r²SCAN+U+rVV10 gives Cl<sub>9</sub>Fe<sub>2</sub>Tl<sub>3</sub> (P6<sub>3</sub>/mmc) a ρ of 4.93 g/cm³ and a ΔE vs. competing phases of -23 meV per atom.

r²SCAN+U predicts that AgMoO2F4 (P-1) has a ρ of 4.42 g/cm³ and a ΔE vs. competing phases of 2 meV per atom.

r²SCAN+rVV10 gives HgAuSI (Pccm) a ρ of 7.05 g/cm³ and an atomisation energy per atom of 2.42 eV per atom.

r²SCAN+rVV10 predicts that CaF<sub>12</sub>Ta<sub>2</sub> (P2/m) has a ρ of 4.57 g/cm³ and an atomisation energy per atom of 5.62 eV per atom.

DFT (PBE) gives K2S2O6 (P-3m1) a ρ of 2.30 g/cm³ and an atomisation energy per atom of 4.27 eV per atom. As measured, K2S2O6 (hexagonal, P321) has a density of 2.27 g/cm³.

r²SCAN+rVV10 predicts that aragonite-type praseodymium orthoborate has a ρ of 5.58 g/cm³ and a ΔE vs. competing phases of -88 meV per atom.

DFT (r2SCAN) predicts that AgAlC<sub>6</sub>Cs<sub>2</sub> (Amm2) has a ρ of 2.86 g/cm³ and an atomisation energy per atom of 5.03 eV per atom.

DFT (PBE) predicts that AgZr<sub>2</sub> (I4/mmm) has a ρ of 7.48 g/cm³, a ΔE vs. competing phases of -26 meV per atom, an atomisation energy per atom of 5.09 eV per atom and a density of states at the Fermi energy of 0.62 per eV per atom.

r²SCAN+U predicts that Ba2NbMoO6 (Fm-3m) has a ρ of 6.67 g/cm³ and a ΔE vs. competing phases of -74 meV per atom.

DFT (r2SCAN) gives CuMnNaSe<sub>2</sub> (P2<sub>1</sub>/m) a ρ of 4.79 g/cm³ and an atomisation energy per atom of 3.50 eV per atom.

DFT (r2SCAN) gives scheelite-type rubidium metaperiodate a ρ of 4.01 g/cm³, a ΔE vs. competing phases of 93 meV per atom and an atomisation energy per atom of 2.98 eV per atom. When it is measured, the density is 3.92 g/cm³.

DFT (r2SCAN) predicts that PtSbSn<sub>2</sub>Sr (I4mm) has a ρ of 8.00 g/cm³, a ΔE vs. competing phases of 64 meV per atom, an atomisation energy per atom of 3.98 eV per atom and a density of states at the Fermi energy of 0.19 per eV per atom.

r²SCAN+rVV10 predicts that Na3Sb2Te3 (R3) (no spin) has a ρ of 4.23 g/cm³ and an atomisation energy per atom of 2.61 eV per atom.

r²SCAN+U gives F<sub>7</sub>FeNaNi (Imma) a ρ of 3.27 g/cm³, a ΔE vs. competing phases of 57 meV per atom and a density of states at the Fermi energy of 0.21 per eV per atom.

r²SCAN+rVV10 gives KMg<sub>4</sub>Sb<sub>3</sub> (R-3m) a ρ of 3.47 g/cm³, a ΔE vs. competing phases of -2 meV per atom and an atomisation energy per atom of 2.66 eV per atom.

DFT (PBE) gives NdNiO<sub>3</sub> (Pnma) a ρ of 7.34 g/cm³, a ΔE vs. competing phases of -22 meV per atom and a density of states at the Fermi energy of 0.33 per eV per atom.